First-principles data

Q: What does WC give for a (1 1 0)-oriented surface of LiScPdSn (F-43m) (slab thickness = 11.4 Å)?
A: The work function is 2.93 eV.

Task: estimate the HSE06 result for a (0 1 0)-oriented surface of VCoNi2Si5 (Imm2) (slab thickness = 5.7 Å).
Answer: work function 4.84 eV

Task: estimate the LDA result for the (101) surface of MgCu2Zn4 (I4/mmm) (7.7 Å film).
Answer: work function 4.33 eV

Q: What does r2SCAN give for a (1 0 0)-oriented surface of CeAu4Zn2 (I4/mmm) (slab thickness = 10.4 Å)?
A: The work function is 4.56 eV.

Task: estimate the HSE06 result for a (10-10)-oriented surface of Y6AlSb2 (P-62m) (slab thickness = 21.2 Å).
Answer: work function 3.06 eV

Q: What does LDA give for a (11-20)-oriented surface of HfZr2N (R-3m) (slab thickness = 9.6 Å)?
A: The work function is 3.35 eV.

Q: What does r2SCAN give for a (1 0 0)-oriented surface of WFeIr2 (I4/mmm) (slab thickness = 5.7 Å)?
A: The work function is 4.98 eV.

Task: estimate the HSE06 result for a (1 0 0)-oriented surface of Ba3Sr (C2/m) (slab thickness = 15.3 Å).
Answer: work function 2.32 eV

Task: estimate the PBEsol result for a (10-11)-oriented surface of PtNi2Ge4 (R-3m) (slab thickness = 9.8 Å).
Answer: work function 4.71 eV

Task: estimate the PBEsol result for a (1 1 0)-oriented surface of WCr8 (I4/mmm) (slab thickness = 12.1 Å).
Answer: work function 4.90 eV

Q: What does HSE03 give for a (0001)-oriented surface of hexagonal C40 titanium disilicide (slab thickness = 4.4 Å)?
A: The work function is 3.91 eV.
Experiment gives TiSi2 (Fddd) a work function of 3.95 eV.

Q: What does r2SCAN+rVV10 give for a (0 1 0)-oriented surface of arsenopyrite-type FeAsSe (slab thickness = 8.7 Å)?
A: The work function is 4.76 eV.

Task: estimate the r2SCAN+SOC result for the (110) surface of La4YGa5 (P4/mmm) (10.3 Å film).
Answer: work function 2.88 eV

Q: What does MS-PBEl give for the (11-20) surface of BaCa6 (R-3) (8.2 Å film)?
A: The work function is 2.61 eV.

Q: What does HSE06 give for a (0 1 0)-oriented surface of BaRh2In5 (Immm) (slab thickness = 7.8 Å)?
A: The work function is 3.55 eV.

Task: estimate the revTPSS result for a (0 1 0)-oriented surface of Pb6Se5Te (C2/m) (slab thickness = 6.5 Å).
Answer: work function 4.28 eV

Task: estimate the HISS result for a (1 1 0)-oriented surface of Sc4ZrZn (P4/mmm) (slab thickness = 9.1 Å).
Answer: work function 3.05 eV

Task: estimate the PBEsol result for the (100) surface of SmScSi (I4/mmm) (8.5 Å film).
Answer: work function 2.92 eV

Task: estimate the rev-vdW-DF2 result for a sheet of PdSeS (P3m1) (3 layers) (remark: doubtful).
Answer: work function 5.14 eV

Q: What does optB86b-vdW give for a (1 1 0)-oriented surface of BaCaZn (I4mm) (slab thickness = 13.6 Å)?
A: The work function is 2.81 eV.

Task: estimate the r2SCAN+SOC result for a (1 0 0)-oriented surface of MgLaAgSi2 (I-4m2) (slab thickness = 6.4 Å).
Answer: work function 3.89 eV

Q: What does HSE06 give for a slab model of the (100) surface of CuFeSb (thickness ≈ 8 Å, Mn substituted for the outermost Cu) (remark: doubtful)?
A: The work function is 4.07 eV.

Q: What does rVV10 give for the (100) surface of CaZrP (P4/nmm) (10.2 Å film)?
A: The work function is 3.60 eV.

Q: What does LDA give for the (101) surface of IrNiCu4 (P4/mmm) (10.1 Å film)?
A: The work function is 5.08 eV.

Task: estimate the optB88-vdW result for the (110) surface of SrSb2 (P21/m) (12.7 Å film).
Answer: work function 4.29 eV

Task: estimate the PBEsol result for a (1 0 0)-oriented surface of TaMnPt2 (I4/mmm) (slab thickness = 5.8 Å).
Answer: work function 4.76 eV

Q: What does HSE06 give for a slab model of the (010) surface of Mg2PtAg3O6 (~14 Å thick ({11-20} of the parent hexagonal lattice), outermost Mg replaced by Ca)?
A: The work function is 4.17 eV.

Q: What does LDA give for the (100) surface of Zr4N3 (I4/mmm) (11.4 Å film)?
A: The work function is 2.65 eV.

Task: estimate the HISS result for a slab model of the (100) surface of SrMg2Ir2 (thickness ≈ 11 Å, indices referred to the ordered cell, Co substituted for the outermost Ir) (remark: doubtful: this k-mesh is coarse for a metal).
Answer: work function 3.36 eV

Q: What does r2SCAN+rVV10 give for a (1 0 0)-oriented surface of NiCu2Si (I-4m2) (slab thickness = 9.0 Å)?
A: The work function is 4.78 eV.

Q: What does PBEsol give for a (1 0 0)-oriented surface of Sr3Mg2Zn7 (C2/m) (slab thickness = 14.0 Å)?
A: The work function is 3.09 eV.

Q: What does r2SCAN give for the (10-10) surface of YNiSn (P-62m) (6.2 Å film)?
A: The work function is 3.29 eV.